monoclinic SbAsO4 (P2_1/m), Sn-for-Sb substitution (Sn_Sb); DD-RSH-CAM; E(+/0) - E_VBM: 2.04 eV; E_CBM - E(+/0): 3.89 eV; E(0/−) - E_VBM: 2.63 eV; E_CBM - E(0/−): 3.30 eV
chalcopyrite BeSiAs2, Al-for-Si substitution (Al_Si); hybrid DFT (HSE06); E(0/−) - E_VBM: 0.06 eV; E_CBM - E(0/−): 1.60 eV